Simulation summary

- orthorhombic Cs2SnPbI6 (#31): DFT (PBE) CBM effective mass 0.58 m₀
- monoclinic GeHf4SnN8 (#6): DFT (PBE) (remark: doubtful) CBM effective mass 0.44 m₀
- orthorhombic InAl2P2As (#44): DFT (PBEsol) (remark: doubtful) CBM effective mass 0.33 m₀
- orthorhombic Zr2SO3 (#31): r2SCAN+D3(BJ)-ATM CBM effective mass 0.51 m₀
- Hg2Al3InTe8 (C2): PBEsol+D3 CBM effective mass 0.19 m₀
- orthorhombic BaSr3Sn4O12 (#25): AM05 CBM effective mass 0.33 m₀
- GaTeCl (Pnnm), sheet, 2 layers: DFT-LDA (remark: doubtful) CBM effective mass 0.24 m₀
- PtSTe, sheet: DFT (PBEsol) CBM effective mass 0.95 m₀
- monoclinic Sn3SSe5 (#8): PBE+D3(BJ) CBM effective mass 0.28 m₀
- monoclinic WMoSe3Te (#12), two-dimensional crystal, 1 layer: rev-vdW-DF2 CBM effective mass 0.53 m₀
- Cd4STeSe2 (Pm): PBEsol+D3 CBM effective mass 0.06 m₀
- triclinic Hg2Mg3ZnSe6 (#1): DFT (PBEsol) CBM effective mass 0.10 m₀
- trigonal PbSbAsO6 (#149): TPSS CBM effective mass 0.36 m₀
- Ge2Se3S (Cm): PBE+D3(BJ) CBM effective mass 0.47 m₀
- tetragonal HfTi3O8 (#121): GLLB-SC (remark: doubtful) CBM effective mass 1.78 m₀
- monoclinic In3Al3SbP3As2 (#8): DFT (PBEsol) CBM effective mass 0.10 m₀
- ScGe2SbSe5 (P3m1): DFT-LDA (remark: doubtful) CBM effective mass 0.60 m₀
- monoclinic ScInGa2Al4O12 (#6): DFT (PBEsol) CBM effective mass 0.36 m₀
- trigonal Al2InGa3N6 (#157): DFT (PBEsol) CBM effective mass 0.20 m₀
- CdI2-type MgI2 (#164), two-dimensional crystal, 2 layers: PW91 (remark: doubtful: the result may have an error that comes from the set-up or the analysis) CBM effective mass 0.41 m₀
- orthorhombic YScAl2N4 (#47): DFT (PBE) CBM effective mass 0.24 m₀
- brucite-type H2NiO2, two-dimensional crystal, 2 layers: r2SCAN+rVV10 CBM effective mass 0.70 m₀
- orthorhombic Ga4As3Sb (#25): rSCAN CBM effective mass 0.04 m₀
- orthorhombic Hf2SnGeO8 (#71): DFT (PBEsol) CBM effective mass 0.31 m₀
- LaY3O4I4 (I4mm): PBE+D3(BJ) CBM effective mass 1.53 m₀
- rhombohedral Y2LuScO6 (#146): mBJ CBM effective mass 1.63 m₀
- monoclinic Mo4S5Te3 (#6): PBE+D3(BJ) (remark: doubtful: the gap is so narrow that the bands may be inverted) CBM effective mass 0.66 m₀
- orthorhombic In2Al3As4P (#44): DFT (PBEsol) CBM effective mass 0.08 m₀
- IrSbS (Pmn21): DFT-LDA (remark: doubtful) CBM effective mass 0.49 m₀
- tetragonal HfZr3O8 (#121): GLLB-SC CBM effective mass 1.09 m₀
- Li3PSe2S2 (Fmm2): DFT (PBE) (remark: doubtful) CBM effective mass 1.10 m₀
- δ-GaSe (P63mc), sheet, 4 layers: r2SCAN+D4 (remark: doubtful) CBM effective mass 0.15 m₀